{"formula": "BaGe₃", "sg": "P6₃/mmc", "case": "(10-12) surface plane", "xc": "r2SCAN+rVV10", "surface energy [J/m2]": 0.54}
{"formula": "Mg₂Zn₉GeF₂₄", "sg": "C2/m", "xc": "derived from HSE06, and from the study of self-trapping (r2SCAN, with the carrier's self-interaction removed), with any spin-orbit correction", "calculated band gap, with any spin-orbit shift, less the depth of the self-trapped hole's level [eV]": 1.44}
{"formula": "AgIn₅Hf₂(BO₃)₈", "sg": "R-3", "xc": "r2SCAN", "magnetic moment [μB/atom]": 0.00}
{"formula": "Ni₇In₂GaN₂", "sg": "Amm2", "case": "(001) surface plane, spin-paired calculation", "xc": "r2SCAN", "surface energy [J/m2]": 1.02}
{"formula": "CsGaS₂-mC16", "xc": "r2SCAN", "density [g/cm³]": 3.50, "energy above competing phases [meV/atom]": 13, "cohesive energy [eV/atom]": 3.59}
{"formula": "ordered LiMg₀.₅Zn₀.₅As", "sg": "I-42d", "case": "H interstitial", "xc": "r2SCAN, against HSE06's band edges", "defect's donor level, below the conduction-band bottom [eV]": 0.82, "defect's acceptor level, above the valence-band top [eV]": 0.95, "defect's deepest level, from the nearer band edge [eV]": 0.82, "formation energy of interstitial H⁺ at the valence-band top [eV]": 1.06}
{"formula": "Mg₁₁Ni₂₄VO₃₆", "sg": "Cmmm", "xc": "r2SCANh", "calculated band gap [eV]": 1.73}
{"formula": "RbZr10O4N8", "sg": "P2/m", "xc": "r2SCAN", "shear modulus [GPa]": 76, "Young's modulus [GPa]": 192}